DFT results

With HSE06 on r2SCAN geometries, we obtain for an O atom (bonded to 1 In and 3 Zn at 1.94 to 2.36 Å) in amorphous In-Ga-Zn oxide (In:Ga:Zn = 1:3:6) (defect-free, quenched sample 8) (remark: such values missed their lab check; a learned potential made the glass) a ¹⁷O quadrupolar coupling constant C_Q of -2.84 MHz. Calculations on an O atom (bonded to 3 In and 2 Zn; 3.07 Å from the defect) at an O vacancy (charge +2; the missing O was bonded to 4 In and 1 Zn; nearest metals In at 2.3 Å, In at 2.3 Å, Zn at 2.4 Å, In at 2.4 Å and In at 2.5 Å) in a-In-Zn-O (cation ratio In:Zn = 2:1) with LAK on r2SCAN geometries (remark: such values missed their lab check; a learned potential made the glass) yield a ¹⁷O quadrupolar coupling constant C_Q of -1.57 MHz. With HSE06 on r2SCAN geometries, we obtain for an O atom (bonded to 3 In and 1 Zn; 3.84 Å from the defect) at interstitial H (charge +1; as a hydroxyl; nearest metals Ga at 2.3 Å, Ga at 2.6 Å, In at 2.8 Å, Zn at 2.9 Å and In at 3.0 Å) in a-InGaZnO4 (cooling rate 3 K/ps) (remark: such values missed their lab check; a learned potential made the glass; includes a lasting rearrangement of the glass; the sign means little, as η is near 1) a ¹⁷O quadrupolar coupling constant C_Q of -2.02 MHz. With HSE06 on r2SCAN geometries, we obtain for an O atom (bonded to 1 In and 3 Zn; 3.55 Å from the defect) at interstitial H (charge -1; as a hydroxyl; nearest metals Zn at 2.4 Å, Zn at 2.4 Å, Zn at 2.5 Å, Zn at 2.6 Å and Zn at 2.6 Å) in a-In-Zn-O (cation ratio In:Zn = 1:5) (remark: such values missed their lab check; a learned potential made the glass; it may ionize in a larger cell; metals trap two of the electrons, and in HSE06 such forms are almost never as stable as charge +1; includes a lasting rearrangement of the glass) a ¹⁷O quadrupolar coupling constant C_Q of 2.65 MHz. With r2SCAN, we obtain for an O atom (bonded to 3 Ga; 1.75 Å from the defect) at an O vacancy holding two H (charge +2; as one H on metal and a hydroxyl; the missing O was bonded to 3 Ga; nearest metals Ga at 1.9 Å, Ga at 2.2 Å, Ga at 2.3 Å, In at 3.5 Å and Ga at 3.7 Å) in a-In-Ga-O (cation ratio In:Ga = 1:5) (remark: such values missed their lab check; a learned potential made the glass) a ¹⁷O quadrupolar coupling constant C_Q of 5.59 MHz and a η_Q of 0.21. Calculations on an O atom (bonded to 4 Zn; 3.82 Å from the defect) at interstitial H (charge -1; as a hydroxyl; nearest metals Zn at 2.2 Å, Zn at 2.5 Å, Zn at 2.6 Å, In at 2.8 Å and In at 2.9 Å) in amorphous In-Zn oxide (In:Zn = 1:2) with LAK on r2SCAN geometries (remark: such values missed their lab check; a learned potential made the glass; it may ionize in a larger cell; metals trap two of the electrons, and in HSE06 such forms are almost never as stable as charge +1) yield a ¹⁷O quadrupolar coupling constant C_Q of 1.62 MHz. Calculations on an O atom (bonded to 3 In; to 3 In and 1 Zn without the defect; 2.76 Å from the defect) at an O vacancy holding two H (charge 0; as two H on metals; the missing O was bonded to 1 In, 1 Ga and 2 Zn; nearest metals Ga at 1.6 Å, Zn at 1.9 Å, In at 2.5 Å, Zn at 2.7 Å and Zn at 3.4 Å) in amorphous In-Ga-Zn oxide (In:Ga:Zn = 4:2:3) with HSE06 on r2SCAN geometries (remark: such values missed their lab check; a learned potential made the glass) yield a ¹⁷O quadrupolar coupling constant C_Q of 4.65 MHz. With LAK on r2SCAN geometries, we obtain for an O atom (bonded to 1 In, 1 Ga and 1 Zn; 3.84 Å from the defect) at interstitial H (charge -1; as H on metal; nearest metals Ga at 1.7 Å, In at 2.2 Å, Ga at 2.8 Å, Zn at 2.9 Å and In at 3.0 Å) in a-In–Ga–Zn–O with cation ratio In:Ga:Zn = 2:3:1 (remark: such values missed their lab check; a learned potential made the glass; usually not the lowest form at this charge; includes a lasting rearrangement of the glass) a ¹⁷O quadrupolar coupling constant C_Q of 4.03 MHz.